Simulation summary

We ran HSE on the Au_{Si}–Ga_{Si} complex in diamond cubic silicon (space group #227) (charge state +1, total spin 1/2, point group approx. Cs) and found that its total gold spin population is 0.16 electrons, its total gallium spin population is 0.01 electrons and its total silicon spin population is 0.83 electrons.